Simulation summary

Crystal; Space group; Case; Method; Remark; Result
free pair of neutral chlorine and argon atoms; -; lowest state identified, atoms colliding head-on, vs. initial relative kinetic energy; scalar-relativistic PBE0; not checked against measurements; "distance of closest approach at 1000 eV 0.4472 Å; distance of closest approach at 3000 eV 0.2864 Å"
the gas-phase reaction MoFCl5 → MoCl5 + F; -; -; PBE0-D3(BJ); -; "ΔH_diss(298 K) of the bond 263.6 kJ mol⁻¹; ΔS_rxn at 298 K and 1 bar 144 J/(mol K)"
a-InGaZnO (In:Ga:Zn = 1:3:2); -; In atom (bonded to 6 O at 2.09 to 2.41 Å), defect-free, melt-quenched sample 3; LAK on r²SCAN geometries; "such values missed their lab check, which had only other elements; a learned potential made the glass; the sign means little, as η is near 1"; ¹¹⁵In C_Q -84 MHz
BH3 adsorbed on Mo(110) with an O precoverage of 10.7 nm⁻²; -; simulation cell of 1.12 nm² in the surface plane; rev-vdW-DF2; "this method missed its lab check on clean surfaces; the layer has a lower arrangement that the search missed"; "adsorption energy ΔE_ads (exothermic negative) -2.05 eV; adsorption energy difference from the bare surface (positive if weaker) 0.92 eV"
[Co(NH3)(OH)(H2O)4]+ in aqueous media; -; octahedral structure, 2S + 1 = 4; B3LYP-D4/C-PCM with no outer waters; a structure keeps a stray imaginary mode; highest harmonic frequency 3834 cm^-1
reaction Rh(C2H4)(Cp)* → Rh(C2H4)* + (Cp)* on Rh(211); -; -; harmonic transition-state theory on RPBE//rev-vdW-DF2; no saddle, as the path falls straight to the products; "log10 of the forward rate constant in s⁻¹ at 200 °C 12.1; log10 of the forward rate constant in s⁻¹ at 300 °C 12.3; log10 of the forward rate constant in s⁻¹ at 400 °C 12.3; common logarithm of the rate constant of the back reaction in s⁻¹ per site, at 300 °C and unit coverages 3.6"
Ge vacancy near the pseudomorphic Si0.75Ge0.25/Si(001) interface; -; 4.9 angstroms inside the Si0.75Ge0.25 from interface 1, at a site with 1 Ge and 3 Si bonds; HISS; "one site in one model; the same calculation in HSE06 missed its lab check"; "(+1/0) charge transition level above the VBM of Si0.75Ge0.25 0.10 eV; (0/-1) charge transition level above the VBM of Si0.75Ge0.25 0.67 eV; (-1/-2) charge transition level above the VBM of Si0.75Ge0.25 1.03 eV"
the gas-phase dissociation AsH2(OiPr) → AsH2 + OiPr; -; -; PBE0-D3(BJ)//ωB97X-D3(BJ); not checked against measurements; energy required to break the bond at T = 0 K 2.71 eV
sinoite (Si2N2O); -; N monovacancy (V_N), charge-state-specific ground-state geometry; hybrid DFT (HSE06); "the same atoms are lower as another defect; the supercell may bias an open shell's anisotropy; it may have changed its form; not checked against measurements"; thermodynamic transition level ε(0/-1) relative to the valence band maximum under -2% biaxial strain in the (001) plane 4.274 eV
reaction Ru(acac)2(CO)2* + O* → Ru(acac)(CO)2* + CH3C(O)2CHC(CH3)O* on Ru(10-15); -; acac: acetylacetonate; rev-vdW-DF2; "this method missed its lab check; a much lower path may exist; DFT didn't follow the whole path"; ΔE‡ from the separately adsorbed reactants 1.39 eV
rutile TiO2; P42/mnm; interstitial H, charge +1, Cs symmetry, local vibrational mode: the 2nd highest of 2, a bend or wag of H across its bond to O; RPBE at r²SCAN's lattice; the perfect host has unstable modes in r2SCAN; harmonic wavenumber ν̃ 1024 cm^-1
non-crystalline In-Ga oxide of metal composition In:Ga = 1:2; -; "In atom (bonded to 5 O and 1 H; to 6 O without the defect; 1.87 Å from the defect) at interstitial H (charge -1; as H on metal; nearest metals Ga at 1.8 Å, In at 1.9 Å, In at 2.7 Å, Ga at 2.9 Å and Ga at 3.4 Å)"; DFT (r2SCAN); "such values missed their lab check, which had only other elements; a learned potential made the glass; usually not the lowest form at this charge"; "¹¹⁵In C_Q -135 MHz; η (EFG) 0.81"
baddeleyite-type HfO2; -; Cr on the Hf site (Cr_Hf), M_tot = 2 μ_B at q = 0, M_tot = 3 μ_B at q = -1; hybrid DFT (HSE06); such energies were too low in their lab check; "vertical photoluminescence energy for electron capture at charge 0 2.97 eV; vertical photoionization energy for electron emission from charge state -1 5.27 eV"
free pair of neutral helium and boron atoms; -; lowest potential curve found, separated-atom asymptote set to zero; scalar-relativistic r²SCAN; not checked against measurements; "pair interaction energy at an interatomic distance of 0.25 Å 216.6 eV; pair interaction energy at an interatomic distance of 0.3 Å 152.7 eV; pair interaction energy at an interatomic distance of 0.35 Å 109.4 eV; pair interaction energy at an interatomic distance of 0.4 Å 79.28 eV; pair interaction energy at an interatomic distance of 0.45 Å 57.91 eV; pair interaction energy at an interatomic distance of 0.5 Å 42.60 eV"
layered hexagonal (held flat) AlN with Gd on 33.3% of the cation sites; -; stress-free, one quasi-random Al32Gd16N48 cell; r²SCAN+rVV10; -; "volume/cation 25.13 Å³; unit-cell c/a ratio 1.322"
gaseous acetone; -; O atom (bonded to C), isolated gas-phase molecule; RPBE ΔSCF on r²SCAN+rVV10 geometries; -; "O 1s XPS binding energy on the vacuum scale with single-line experimental calibration 537.75 eV; O 1s core-level shift with respect to O bound to 2 H atoms in gaseous H2O -2.15 eV"